Simulation summary

trigonal HfBaRb₂Si₂O₈ (space group P-3m1)
functional: r2SCAN
computed band gap: 4.8 eV

tetragonal Pb₉Cs₄ (space group I4mm)
functional: HSE06
computed band gap: 1.1 eV